DFT results

| compound | case | functional | remark | result |
|---|---|---|---|---|
| amorphous InGaZnO4 | In atom (bonded to 5 O; to 4 O without the defect; 2.63 Å from the defect) at interstitial H (charge -1; as H on metal; nearest metals Zn at 1.8 Å, In at 1.8 Å, In at 2.6 Å, In at 3.2 Å and Ga at 3.3 Å) | DFT (r2SCAN) | such values missed their lab check, which had only other elements; a learned potential made the glass; usually not the lowest form at this charge; includes a lasting rearrangement of the glass | quadrupole coupling C_Q of ¹¹⁵In -260 MHz; field-gradient asymmetry η 0.47 |
| amorphous 5:1:3 indium-gallium-zinc oxide | In atom (with a share of the trapped electrons; neighbours O at 2.09, 2.11 and 2.19 Å; nearest metal In at 2.81 Å; 3.85 Å from the defect) at interstitial H (charge -1; as a hydroxyl; nearest metals Zn at 2.4 Å, Ga at 2.5 Å, In at 2.6 Å, In at 2.7 Å and In at 2.8 Å) | HSE06 on r2SCAN geometries | such values missed their lab check, which had only other elements; a learned potential made the glass; metals trap two of the electrons, and in HSE06 such forms are almost never as stable as charge +1 | quadrupole coupling C_Q of ¹¹⁵In -317 MHz; field-gradient asymmetry η 0.65 |
| amorphous 10:1:1 indium-gallium-zinc oxide | In atom (bonded to 6 O; 3.92 Å from the defect) at interstitial H (charge -1; as H on metal; nearest metals In at 1.8 Å, In at 2.1 Å, Ga at 2.9 Å, In at 3.6 Å and In at 3.7 Å) | HSE06 on r2SCAN geometries | such values missed their lab check, which had only other elements; a learned potential made the glass; usually not the lowest form at this charge | quadrupole coupling C_Q of ¹¹⁵In 183 MHz |
| amorphous 3:1:2 indium-gallium-zinc oxide | In atom (neighbours O at 2.12, 2.23, 2.25, 2.25 and 2.32 Å; H at 1.78 Å; nearest metal Zn at 3.06 Å; 1.78 Å from the defect) at interstitial H (charge -1; as H on metal; nearest metals In at 1.8 Å, In at 2.0 Å, In at 2.8 Å, In at 3.0 Å and In at 3.4 Å) | DFT (r2SCAN) | such values missed their lab check, which had only other elements; a learned potential made the glass; usually not the lowest form at this charge; includes a lasting rearrangement of the glass | quadrupole coupling C_Q of ¹¹⁵In -280 MHz; field-gradient asymmetry η 0.42 |
| amorphous indium zinc oxide with an atomic In:Zn ratio of 2:1 | In atom (bonded to 5 O; 2.73 Å from the defect) at interstitial H (charge -1; as a hydroxyl; nearest metals In at 2.6 Å, Zn at 2.7 Å, In at 2.7 Å, In at 2.7 Å and Zn at 2.8 Å) | LAK on r2SCAN geometries | such values missed their lab check, which had only other elements; a learned potential made the glass; it may ionize in a larger cell; metals trap two of the electrons, and in HSE06 such forms are almost never as stable as charge +1 | quadrupole coupling C_Q of ¹¹⁵In -218 MHz |
| amorphous 3:1:1 indium-gallium-zinc oxide | In atom (bonded to 5 O at 2.11 to 2.27 Å), defect-free, melt-quenched sample 1 | LAK on r2SCAN geometries | such values missed their lab check, which had only other elements; a learned potential made the glass | quadrupole coupling C_Q of ¹¹⁵In -106 MHz |
| amorphous 4:2:3 indium-gallium-zinc oxide | In atom (bonded to 6 O at 2.08 to 2.58 Å), defect-free, melt-quenched sample 3 | LAK on r2SCAN geometries | such values missed their lab check, which had only other elements; a learned potential made the glass | quadrupole coupling C_Q of ¹¹⁵In -117 MHz |
| amorphous In2O3 | In atom (bonded to 6 O at 2.08 to 2.31 Å), defect-free, quenched sample 1 | HSE06 on r2SCAN geometries | such values missed their lab check, which had only other elements; a learned potential made the glass | quadrupole coupling C_Q of ¹¹⁵In 248 MHz |
| amorphous indium zinc oxide with an atomic In:Zn ratio of 1:1 | In atom (bonded to 5 O and 1 H; to 6 O without the defect; 2.24 Å from the defect) at an O vacancy holding two H (charge +2; as one H on metal and a hydroxyl; the missing O was bonded to 3 In and 1 Zn; nearest metals Zn at 1.9 Å, In at 2.2 Å, In at 2.2 Å, In at 2.7 Å and Zn at 3.3 Å) | DFT (r2SCAN) | such values missed their lab check, which had only other elements; a learned potential made the glass; the structure isn't a minimum in HSE06 | quadrupole coupling C_Q of ¹¹⁵In -165 MHz; field-gradient asymmetry η 0.40 |
| amorphous 1:3:2 indium-gallium-zinc oxide | In atom (bonded to 5 O at 2.08 to 2.16 Å), defect-free, melt-quenched sample 4 | r2SCAN with semicore states | such values missed their lab check, which had only other elements; a learned potential made the glass | quadrupole coupling C_Q of ¹¹⁵In 179 MHz |
| amorphous indium gallium oxide with an atomic In:Ga ratio of 3:1 | In atom (bonded to 6 O; 3.68 Å from the defect) at an O vacancy holding one H (charge +1; as H on metal; the missing O was bonded to 3 In; nearest metals In at 2.0 Å, In at 2.1 Å, In at 2.2 Å, In at 3.7 Å and In at 3.7 Å) | DFT (r2SCAN) | such values missed their lab check, which had only other elements; a learned potential made the glass | quadrupole coupling C_Q of ¹¹⁵In -246 MHz; field-gradient asymmetry η 0.36 |
| amorphous In-Zn oxide (In:Zn = 1:2) | In atom (with a share of the trapped electrons; neighbours O at 2.15, 2.21, 2.24 and 2.62 Å; nearest metal Zn at 2.62 Å; 3.01 Å from the defect) at interstitial H (charge -1; as a hydroxyl; nearest metals Zn at 2.3 Å, Zn at 2.6 Å, Zn at 2.6 Å, Zn at 2.6 Å and Zn at 2.7 Å) | DFT (r2SCAN) | such values missed their lab check, which had only other elements; a learned potential made the glass; it may ionize in a larger cell; metals trap two of the electrons, and in HSE06 such forms are almost never as stable as charge +1 | quadrupole coupling C_Q of ¹¹⁵In -234 MHz; field-gradient asymmetry η 0.63 |
| amorphous 2:1:1 indium-gallium-zinc oxide | In atom (bonded to 4 O; to 5 O without the defect; 2.63 Å from the defect) at an O vacancy (charge 0; the missing O was bonded to 3 In and 1 Ga; nearest metals In at 1.8 Å, Ga at 1.9 Å, In at 2.6 Å, In at 3.4 Å and In at 3.6 Å) | LAK on r2SCAN geometries | such values missed their lab check, which had only other elements; a learned potential made the glass | quadrupole coupling C_Q of ¹¹⁵In 334 MHz |
| amorphous indium zinc oxide with an atomic In:Zn ratio of 5:1 | In atom (with a share of the trapped electrons; neighbours O at 2.19, 2.24, 2.27, 2.29 and 2.40 Å; nearest metal In at 2.99 Å; 2.01 Å from the defect) at an O vacancy (charge 0; the missing O was bonded to 4 In; nearest metals In at 1.8 Å, In at 2.0 Å, In at 2.8 Å, In at 2.8 Å and In at 3.7 Å) | LAK on r2SCAN geometries | such values missed their lab check, which had only other elements; a learned potential made the glass; the structure isn't a minimum in HSE06; it may ionize in a larger cell; includes a lasting rearrangement of the glass | quadrupole coupling C_Q of ¹¹⁵In -213 MHz; field-gradient asymmetry η 0.40 |